Simulation summary

CN2O2Y2 (P-3m1), +6.75% shear, axes [11-20] and [1-100] | hybrid DFT (HSE06) | calculated band gap 5.2 eV
RbKF2 (R-3m) | hybrid DFT (HSE06) | calculated smallest direct gap 7.822 eV
BaCu2Mg (R-3m) | DFT (PBEsol) | elastic constant C13 18.53 GPa | elastic constant C33 57.52 GPa | elastic constant C44 12.02 GPa | Poisson's ratio (Hill average) 0.323 | longitudinal speed of sound in a polycrystal 3.507 km/s | transverse speed of sound in a polycrystal 1.792 km/s
AlN4Y3 (R3m), constrained to the In3AlN4 lattice | optB86b-vdW | calculated smallest direct gap 2.361 eV
Be2Hg2Te7Zn3 (R3m) | hybrid DFT (HSE06) | calculated band gap 1.4 eV
LaNiO4 (P-1), +1% uniaxial strain parallel to [001] | HISS | magnetic moment 0.2 μB per atom
GeLi2SSe2 (Cmc21) | rSCAN (remark: doubtful: it includes the strain energy of another functional's geometry) | formation energy -0.9 eV per atom
HfTi2Zn (P4/mmm) | DFT (PBEsol) | transverse speed of sound in a polycrystal 2.431 km/s | elastic Debye temperature 314.1 K
Be2ZnCdTe4 (Pc) | HSEsol (remark: doubtful) | electron effective mass 0.36 electron masses
Hf2VW (Fm-3m) | optPBE-vdW | magnetic moment 0.7 μB per atom
AlMgPt6 (P4/mmm) | MACE-MPA-0 (machine-learned potential) | formation energy -0.6 eV per atom
KNaSb2Zn2 (P-3m1) | PET-OMat-S (machine-learned potential) | volume 30 Å³ per atom